Crystal & Space group & Functional & Result \\
\hline
Ca3Al2As4 & C2/c & r2SCAN shifted to the HSE06 gap & refractive index at long wavelengths 2.89; electronic permittivity 8.37; refractive index at 589 nm 3.30; birefringence at long wavelengths 0.148; birefringence at 589 nm 0.246; onset of direct absorption at 1 per μm 2.40 eV \\
tetragonal Ni$_4$BP & P4/mmm & r²SCAN & plasma frequency 5.63 eV; rms Fermi velocity 5.06 ×10⁵ m/s; resistivity times mean free path 8.95 ×10⁻¹⁶ Ω m²; lowest plasma frequency 5.18 eV; highest plasma frequency 6.44 eV; resistivity times mean free path along best axis 6.59 ×10⁻¹⁶ Ω m² \\